Calculated properties

1. SrCaCd4Sb4 (space group P-3m1): DFT-PBEsol (remark: doubtful: the cell and its end members may not have kept one structure) ΔE<sub>mix</sub> vs. P-3m1 SrCd<sub>2</sub>Sb<sub>2</sub> and P-3m1 CaCd<sub>2</sub>Sb<sub>2</sub> 0.976 meV per atom